First-principles data

Compound  Symmetry  Functional  Remark  Energy of mixing from Mg2Pd5Au5 and Mg2Pd5Ag5 in the C2/m structure [meV/atom]
intermetallic Mg2Pd5Ag4Au  Cm, #8  vdW-DF-C09  doubtful: it includes the strain energy of another functional's geometry  -4.981